DFT results

Crystal, Space group, Theory, Average distance from Ba to its 8 nearest neighbors [Å]
ordered Ba0.25Sr0.75O2, Imm2, PBEsol, 2.629